Q: What does PBEsol give for selenium-site tellurium in Ti3NSe (Cmcm) (1 in 6)?
A: The substitution energy is 1.51 eV.